At the PET-MAD corrected by rev-vdW-DF2, by classical dynamics level, RhCuK2Cl6 [R-3] (element: Cu, temperature: 600, vacancies: 0) shows an activation energy for Cu diffusion in the perfect crystal from MD with a DFT-corrected potential of 0.47 eV.